Formula  System  Method  ρ_calc [g/cm^3]  Mean NN distance [Å]  Shortest Ba–neighbor distance in the first coordination shell [Å]  Largest Ba–ligand distance in the first coordination shell [Å]  Mean ε_trans [%]  lab value
B1 barium monotelluride  +0.75% uniaxial strain along [110]  PBEsol  5.230  3.473  3.473  3.480  -0.239  unstrained BaTe (Fm-3m): density 5.13 g/cm³ (298 K)